First-principles data

When substitutional Sc on the Ni site (Sc_Ni) in Ni₂In₃ [P3̄m1, no. 164] (8.33% Sc) is calculated with r2SCAN meta-GGA, the mean density of states in a window of roughly ±0.4 eV centred on E_F is 0.356 states/eV per atom.
When NbMoCr₂N₂ [P4mm, no. 99] is calculated with r2SCAN meta-GGA, the unit-cell edge length a is 2.982 Å and the cell length c is 7.306 Å.
When copper cobalt germanium sulfide (Cu₂CoGeS₄) [I4̄2m, no. 121] is calculated with HISS (remark: not the ground state), the computed largest energy gap near the Fermi level is 2.177 eV, the computed highest occupied to lowest unoccupied eigenvalue gap is 2.177 eV and the maximum spin magnetic moment on a single atom is 2.628 μ_B.
We ran GAM on NbTi₅Si₆ [Immm, no. 71] and found that its mean density of states in a window of roughly ±0.4 eV centred on E_F is 0.624 states/eV per atom.
We ran HSE06 hybrid DFT on Be₂Sn₂P₂BiSb [P1, no. 1] and found that its volumetric mass density is 5.625 g/cm3, its nearest-neighbor distance averaged over all atoms is 2.352 Å, its avg. distance from Bi to its 2 NNs is 2.538 Å and its avg. distance from Sb to its 2 NNs is 2.472 Å.
When Co₄Ni [I4/m, no. 87] is calculated with MEAM (force field), the V/N is 11.0 Å3/atom.
When Y₃Pt₂AuZn₃(101̄0) surface [P6̄2m, no. 189] (6.3 Å film) is calculated with DFT (PBEsol), the surface energy σ is 1.58 J m-2.
We ran DFT-LDA on the (100) surface of Pb2SnS3 [Immm] (4.1 Å film) and found that its computed energy band gap is 1.53 eV.
When Hf substituting for Cu in CuMoO4-III [P-1] (1 in 4) is calculated with DFT (PBEsol) (remark: not the ground state), the mean density of states in a window of roughly ±0.4 eV centred on E_F is 0.283 states/eV per atom, the spin polarization near the Fermi level is -47.33 %, the net spin magnetic moment per cell is 1 μ_B and the maximum spin magnetic moment on a single atom is 0.272 μ_B.
We ran DFT (PBEsol) on substitutional Zr on the In site (Zr_In) in Zn₂InPN₄ [Pmn2₁, no. 31] (1 in 4) (remark: doubtful: the moment doesn't fit the electron count, so bands are partly filled on this k-mesh) and found that its net spin magnetic moment per cell is 0.531 μ_B and its maximum spin magnetic moment on a single atom is 0.185 μ_B.
When a neutral H interstitial defect (Hᵢ) in Al₃N₂As [P6₃mc, no. 186] (48-atom cell, from the pure elements) is calculated with PET-OMat-S (machine-learned potential), the formation energy E_f is 0.64 eV.
When V₂ZnN(101̄0) surface [P6₃/mmc, no. 194] (9.9 Å film) is calculated with BEEF-vdW, the computed energy band gap is 0.00 eV.
We ran r2SCAN meta-GGA on KNaLiAu₃P₂ [R3m, no. 160] (remark: doubtful: the cell and its end members may not have kept one structure) and found that its enthalpy of mixing ΔH_mix from the R3̄m end members KNa₂Au₃P₂ and KLi₂Au₃P₂ is 2.925 meV per atom.
We ran PET-OMat-S (machine-learned potential) on Ta₄FePt(101) surface [P4/mcc, no. 124] (5.9 Å film) and found that its surface energy σ is 2.46 J m-2.
We ran r2SCAN+SOC on a neutral Ru antisite on the Pt site (Ru_Pt) (5-fold site) in Ca₂RuPt₃Si₄ [P4̄m2, no. 115] (30-atom cell, from the pure elements) (remark: doubtful: it includes the strain energy of another functional's geometry) and found that its formation energy E_f is 1.27 eV.
We ran WC on a neutral Nb-site vacancy (V_Nb) in Mg₄AlNbO₈ [F4̄3m, no. 216] (56-atom cell, from the pure elements) (remark: doubtful: it includes the strain energy of another functional's geometry) and found that its formation energy E_f is 18.29 eV.